1. AlNb4GeC2(11-20) surface (space group P-6m2), 4.7 Å thick: HSE06 calculated bandgap energy 0.00 eV
2. Zr4Cr2Ti5Mn (space group Amm2): HSE06 calculated bandgap energy 0.00 eV
3. PdKH(100) surface (space group Cmcm), 10.9 Å thick: HSE06 calculated bandgap energy 1.65 eV
4. VCrRbCl6(11-20) surface (space group P312), 9.3 Å thick: r²SCAN calculated bandgap energy 0.20 eV
5. Ag3In (space group Pmmn), (100) surface, 9.4 Å film: LDA calculated bandgap energy 0.00 eV
6. BiLuSr2O6 (space group P2_1/c): HSE06 calculated bandgap energy 3.77 eV
7. MgBe2P2 (space group P-3m1): HSEsol calculated bandgap energy 1.21 eV
8. Mo3RbSe3(0001) surface (space group P6_3/m), 6.7 Å thick: PBEsol calculated bandgap energy 0.00 eV